First-principles data

According to optB88-vdW//rev-vdW-DF2, an adlayer of CH3C on Ni-terminated δ-Ni2Si(100) (axes b < a < c) (1.05 nm² cell) (remark: not checked against measurements; the surface itself rearranges) has an adsorbate formation energy averaged over the layer, 7.6 nm⁻², with chemical potentials set by CH4(g) and H2(g) of 2.40 eV and an adsorbate formation energy averaged over the layer, 10.5 nm⁻², with chemical potentials set by CH4(g) and H2(g) of 2.78 eV. At the rev-vdW-DF2 level, atomic C adlayer on Si-terminated tetragonal MoSi2(112) (A = 1.24 nm²) (remark: not checked against measurements) shows an adsorbate formation energy averaged over the layer, 0.8 nm⁻², with chemical potentials set by CH4(g) and H2(g) of 2.27 eV. At the rev-vdW-DF2 level, surface-bound CHC on the mixed Al/Sc-terminated (111) plane of Al3Sc (A = 1.16 nm²) (remark: not checked against measurements; the surface itself rearranges; may be far too high, as forms that rebuild the surface were set aside) shows an adsorbate formation energy averaged over the layer, 10.3 nm⁻², with chemical potentials set by CH4(g) and H2(g) of 3.67 eV. According to optB88-vdW//rev-vdW-DF2, F/Rh(111) adlayer system with atomic F (A = 1.01 nm²) has an E_form per adsorbate (mean, 1.0 nm⁻², F2(g) reference) of -2.63 eV, an E_form per adsorbate (mean, 4.0 nm⁻², F2(g) reference) of -2.63 eV, an E_form per adsorbate (mean, 6.0 nm⁻², F2(g) reference) of -2.59 eV, an E_form per adsorbate (mean, 7.9 nm⁻², F2(g) reference) of -2.54 eV, an E_form per adsorbate (mean, 9.9 nm⁻², F2(g) reference) of -2.44 eV and an E_form per adsorbate (mean, 11.9 nm⁻², F2(g) reference) of -2.35 eV.